DFT results

formula & system & method & zinc-67 nuclear quadrupole coupling constant (NQCC) [MHz] & Voronoi spin population of the atom [electrons] \\
\hline
wurtzite ZnO & Li incorporated on the Zn sublattice neighboring Mg incorporated on the Zn sublattice, charge 0, spin 1/2, about Cs symmetry, nucleus: Zn with 4 O at 1.94 to 2.01 Å, 2.01 Å from the atom with the most spin, mean of 2 alike & r2SCAN on HSE06 geometries & 11.6 & 0.012 \\